[r²SCAN+rVV10] lanthanum substituted on the hafnium site at the 180° domain wall on (010) in ferroelectric Pca2_1 Hf0.5Zr0.5O2, tetragonal pattern retained, polar layers in registry, alternating cation planes along c, -2% biaxial strain perpendicular to the polar axis, charge state -1, defect at fractional (0, 0, 0) of the non-polar parent, 53 Å² of wall area per defect (remark: not checked against measurements; uncorrected for its images' field, which can attract the wall): absolute energy difference between the two domains = 0.014 eV